Computed values

* CaHgI₂ (R-3m), +3% isotropic strain within the (11-20) plane: PBEsol V/N 42.0 Å³ per atom
* HfAlC₂ (P4/mmm), [001] axis strained uniaxially by -1.2%: r2SCAN V/N 11.3 Å³ per atom